First-principles data

r²SCAN gives Nb5W4 (I4/mmm) a nearest-neighbour W–W distance of 2.75 Å and a nearest-neighbour bond length d(Nb–W) of 2.77 Å.